Formula & System & Method & Remark & Molecular adsorption energy (negative if bound) [eV] \\
\hline
a-SiO₂ with an OH site density of 4.1 sites/nm² & RuO4 adsorbed on a full inhibitor layer of methanesulfonic acid (bound by MeSO3H + OH* → CH3SO3* + H2O; 3.4 per nm²), cell footprint 1.45 nm² & rev-vdW-DF2//r2SCAN+rVV10 & not checked against measurements; one patch of a glass that a learned potential made; the slab has a lower form & -0.40 \\
bare W(110) & dichlorobis(cyclopentadienyl)hafnium adsorbed on a full inhibitor layer of aniline (bound by aniline → C6H6N* + ½ H2; 2.0 per nm²), less one molecule per cell,, 1.48 nm² cell & rev-vdW-DF2//r2SCAN+rVV10 & not checked against measurements & -1.38 \\
clean (0001) surface of ruthenium & RuO4 adsorbed on a full inhibitor layer of bis(dimethylamino)dimethylsilane (bound by SiMe2(NMe2)2 → SiC6H17N2* + ½ H2; 1.9 per nm²), less one molecule per cell,, cell footprint 1.57 nm² & rev-vdW-DF2//r2SCAN+rVV10 & not checked against measurements & -4.32 \\
bare TiN(100) & Mo(C6H6)2 adsorbed on a full inhibitor layer of butanethiol (bound by BuSH → C4H9S* + ½ H2; 5.6 per nm²), 1.78 nm² cell & r2SCAN+rVV10 & not checked against measurements; a structure isn't fully relaxed; its electronic state is in doubt; the reference layer relaxed to a lower form & -0.35 \\